DFT results

We ran DFT (r2SCAN) on ordered inverse spinel magnesium orthotitanate and found that its E_f(V_O) at the surface is 5.90 eV.